Simulation summary

With r2SCAN, we obtain for Ba2Zn2B6O13 (P-1) an energy of formation of -2.63 eV/atom.
With r2SCAN, we obtain for In2IrPt2SnY3 (No. 38) a wavelength (dip in reflectance) of 740 nm and a reflectance (dip in reflectance) of 39 %.
Calculations on RuScZr2 (No. 99) with r2SCAN yield a colour CIELAB (L*) of 76, a colour CIELAB (a*) of 4, a colour CIELAB (b*) of -2 and a colour CIELAB (C*) of 5.
With r2SCAN+rVV10, we obtain for PSbTe2Y4 (No. 10) an elastic constant (C46) of 21.3 GPa.
Calculations on Ba3CaSr2 (No. 65) with r2SCAN yield a log moment slope with log volume of 0.10 and a hydrostatic bulk modulus of 9.8 GPa.
Calculations on C20H24Cl4N2O4Pd (No. 2) with r2SCAN+rVV10 yield an energy above hull of 141 meV/atom, a cohesive energy of 4.72 eV/atom and a density of 1.83 g/cm³.
With r2SCAN, we obtain for Al3TaZr4 (No. 140) a states at the Fermi level per eV per atom of its element (Zr 4d) of 0.75, a states at the Fermi level per eV per atom of its element (Ta 5d) of 0.72 and a states at the Fermi level per eV per atom of its element (Al 3p) of 0.23.
With r2SCAN, we obtain for MoZn3Zr4 (No. 123) a nearest neighbours (Zr–Mo) of 2.86 Å and a nearest neighbours (Zr–Zn) of 2.89 Å.
Calculations on Au2Ba6NiPd (No. 146) with r2SCAN yield an elastic constant (C11) of 32.0 GPa, an elastic constant (C12) of 16.2 GPa, an elastic constant (C13) of 16.0 GPa, an elastic constant (C33) of 32.6 GPa, an elastic constant (C44) of 10.9 GPa and an elastic constant (C14) of -0.6 GPa.
Calculations on GaHfPt2 (No. 194) with r2SCAN yield a resistivity times mean free path along worst axis of 33.6 ×10⁻¹⁶ Ω m².
With r2SCAN+U shifted to the HSE06 gap, we obtain for CeGd2O7Ta (No. 63) a refractive index at 589 nm (along a) of 2.08, a refractive index at 589 nm (along b) of 2.06 and a refractive index at 589 nm (along c) of 2.03.
Calculations on SbSn3Te2 (No. 71) with r2SCAN+rVV10 yield a states at the Fermi level per eV per atom of its element (Sn 5s) of 0.17, a states at the Fermi level per eV per atom of its element (Sn 5p) of 0.21, a states at the Fermi level per eV per atom of its element (Sb 5s) of 0.026, a states at the Fermi level per eV per atom of its element (Sb 5p) of 0.58, a states at the Fermi level per eV per atom of its element (Te 5s) of 0.021 and a states at the Fermi level per eV per atom of its element (Te 5p) of 0.34.